DFT results

PET-OMat-S (machine-learned potential) run on lanthanum platinum arsenide (LaPtAs) (I4_1md, tetragonal), (110) facet, slab thickness = 8.9 Å finished: E_surf = 0.85 J m⁻²
TM run on YB6 (Pm-3m) finished: density of states N(E) averaged over approximately E_F ± 0.4 eV = 0.121 states/eV per atom
PET-OMat-S+D3(BJ) (machine-learned potential) run on strontium vanadium oxide (SrVO3) (P2_1/m, monoclinic), (010) facet, slab thickness = 7.9 Å finished: E_surf = 0.85 J m⁻²
rev-vdW-DF2 run on rock-salt zirconium(III) nitride finished: density of states N(E) averaged over approximately E_F ± 0.4 eV = 0.325 states/eV per atom
HSE06 run on ZnReF6 (R-3), (11-20) surface, 7.8 Å film finished: net magnetic moment μ = 0.38 μB per atom
BEEF-vdW run on strontium copper nickel phosphide (Sr2CuNi3P4) (P-4m2, tetragonal), neutral missing phosphorus atom (site 1 of 3), calculated in a cell of 30 atoms finished: density of states N(E) averaged over approximately E_F ± 0.4 eV = 0.513 states/eV per atom
optB88-vdW run on yttrium manganese aluminum germanide (Y3MnAl3Ge2) (P-62m, hexagonal) (remark: not the ground state) finished: net magnetic moment μ = 0.17 μB per atom
MACE-MPA-0 (machine-learned potential) run on ZrAuCu intermetallic (I4mm, tetragonal) finished: ΔE_f = -0.36 eV/atom
PBEsol run on Mg2ZrTiO6 (R3) finished: ΔE_f = -3.08 eV/atom
PBEsol run on hafnium titanium aluminum carbide (HfTi3Al2C2) (P3m1, trigonal), zirconium replacing titanium (site 3 of 3), substitution level 1/12 finished: substitution energy = 0.26 eV
LDA run on Ta2WMoO11 (R3m), Nb substituting for Ta (site 2 of 2), 1 in 4 finished: calculated largest gap near E_F = 2.443 eV, calculated energy gap between occupied and unoccupied states = 2.443 eV
rMS-RPBEl run on La3Ru2Sn7 intermetallic (P2/m, monoclinic), neutral native lanthanum interstitial, calculated in a cell of 24 atoms finished: density of states N(E) averaged over approximately E_F ± 0.4 eV = 0.538 states/eV per atom
r²SCAN run on GaAl6PAs6 (R3m, rhombohedral) finished: lattice parameter a = 3.994 Å, cell length c = 68.51 Å
r²SCAN run on LaGa6Al intermetallic (P4/mmm, tetragonal), tin replacing gallium (next to 2 Al and 3 Ga), substitution level 1/24 finished: lattice parameter a = 4.711 Å, cell length c = 7.337 Å, average nearest-neighbor distance at the 5-coordinate dopant site = 2.767 Å, ΔV/V (per-atom volumes) = 1.902 %
OFR2 run on vanadium diboride (VB2) (P-3m1, trigonal), tellurium replacing boron, substitution level 1/36 finished: density of states N(E) averaged over approximately E_F ± 0.4 eV = 0.477 states/eV per atom
TM run on barium copper bismuth oxide (Ba2Cu3BiO6) (P4/mmm, tetragonal) finished: density of states N(E) averaged over approximately E_F ± 0.4 eV = 0.457 states/eV per atom
OFR2 run on nickel selenide (Ni2Se3) (R-3c, rhombohedral), (10-11) facet, slab thickness = 10.0 Å (remark: doubtful: it includes the strain energy of another functional's geometry) finished: E_surf = 0.68 J m⁻²
r²SCAN run on Ti3Al7 intermetallic (P-1, triclinic), indium replacing aluminum (site 3 of 4), substitution level 1/21 finished: density of states N(E) averaged over approximately E_F ± 0.4 eV = 0.441 states/eV per atom
PBEsol run on Ti3VIn2 intermetallic (Amm2, orthorhombic) finished: density of states N(E) averaged over approximately E_F ± 0.4 eV = 1.114 states/eV per atom, near-E_F spin polarization = -0.95 %, highest Γ-point phonon frequency of the simulation cell = 272.4 cm^-1, maximum atom-resolved spin moment = 0.467 μ_B, mixing energy relative to V2In and Ti2In in the I4/mmm structure = 37.06 meV/atom
DSH run on CsAgCdTe2 (I-4m2) finished: calculated largest gap near E_F = 2.097 eV, calculated energy gap between occupied and unoccupied states = 2.097 eV
PBEsol run on Co2CuAl3 (P4/mmm), (110) surface, 6.0 Å film (remark: doubtful) finished: maximum atom-resolved spin moment = 0.531 μ_B
SevenNet-l3i5 (machine-learned potential) run on Sr4CaB3N6 (Im-3m, cubic), oxygen replacing nitrogen, substitution level 1/12 finished: substitution energy = -1.60 eV
MACE-MPA-0 (machine-learned potential) run on Nb5Al intermetallic (C2/m, monoclinic), cadmium replacing aluminum, substitution level 1/4 finished: substitution energy = 1.17 eV
r²SCAN+rVV10 run on indium gallium aluminum antimonide (InGa2AlSb4) (P-42m, tetragonal), mercury replacing gallium, substitution level 1/8 (remark: doubtful) finished: substitution energy = 0.89 eV